RP-structured Sr<sub>3</sub>Ti<sub>2</sub>O<sub>7</sub>, (001) film, -0.5% epitaxial strain, I4/mmm phase, ideal RP cell axes, a ≤ b | LDA (remark: the same calculation in PBEsol on the r2SCAN+rVV10 structure missed its lab check) | optical permittivity along a: 5.57 | optical permittivity along b: 5.57 | optical permittivity along c: 5.27
rutile polymorph of TiO<sub>2</sub>, (001) epilayer, in-plane strain ε<sub>∥</sub> = 0%, space group I212121, rutile prototype axes a ≤ b | PBEsol (remark: the same calculation in PBEsol on the r2SCAN+rVV10 structure missed its lab check; its symmetry isn't settled) | optical permittivity along a: 7.29 | optical permittivity along b: 7.29 | optical permittivity along c: 8.80